Computed values

Fe₂Hf (space group Fd-3m, no. 227) by PET-OMat-S (machine-learned potential) -> bulk modulus 114 GPa
Ru₂Sc₂GeSi (space group Pmn2₁, no. 31) by PET-OMAD-S (machine-learned potential) -> bulk modulus 145 GPa
CdInGaTe4 (space group P222) by MACE-MPA-0 (machine-learned potential) -> bulk modulus 27 GPa
InPO₃ (space group R3m, no. 160) by rev-vdW-DF2 -> bulk modulus 86 GPa
SnSi7 (space group P-4m2) by GFN1-xTB (tight binding) -> bulk modulus 81 GPa
AlW₂ (space group P4₂/mnm, no. 136) by MACE-MPA-0 (machine-learned potential) -> bulk modulus 254 GPa
B2 ScAg (space group Pm-3m, no. 221) by DFT (PBE) -> bulk modulus 82 GPa
Gd2SeS (space group R-3m) by SevenNet-l3i5 (machine-learned potential) -> bulk modulus 74 GPa
TiN (space group F-43m) by GFN1-xTB (tight binding) -> bulk modulus 216 GPa; vs experimental value: TiN (rock-salt, Fm-3m): bulk modulus = 318 GPa
Ag (space group Fm-3m) by WC -> bulk modulus 122 GPa; vs experimental value: bulk modulus = 102 GPa
gold by DFT (PBE) -> bulk modulus 138 GPa; vs experimental value: bulk modulus = 173.2 GPa (fcc, 293 K)
Al₃NiCu (space group P3m1, no. 156) by EAM (force field) -> bulk modulus 88 GPa
Mo3Pd (space group Pm-3m), on the lattice of Mo3Ni by MACE-MPA-0 (machine-learned potential) -> bulk modulus 344 GPa
Zr₃Si₃N₈ (space group P-6, no. 174) by PET-OMat-S (machine-learned potential) -> bulk modulus 130 GPa
Cr₄C₃N (space group Pm-3m, no. 221) by DFT (PBEsol) (remark: not the ground state) -> bulk modulus 286 GPa
Cd₅S₄Se (space group I4/mmm, no. 139) by PET-OMat-S (machine-learned potential) -> bulk modulus 69 GPa